A Ta atom (bonded to 1 C at 1.95 Å and 4 N at 2.05 to 2.70 Å; bonded to the added C; 0.3 Å outside the electrode's outer plane) at C on O's site (2.2 Å into the monoclinic HfO2(001) from the electrode's outer plane) in a stack of monoclinic HfO<sub>2</sub>(001) sandwiched between TaN(001) electrodes was studied in PBEsol ΔSCF on r2SCAN geometries (remark: atoms' shifts narrowly missed their lab check; one small model of the interface; the stack has a lower, rebuilt form), where its change in the same atom's Ta 4f binding energy on introducing the defect equals -0.53 eV, its initial-state part of the defect-induced Ta 4f BE shift (same atom, with vs. without the defect) equals -0.69 eV and its final-state relaxation contribution to the Ta 4f BE shift vs. the same atom with no defect equals 0.16 eV.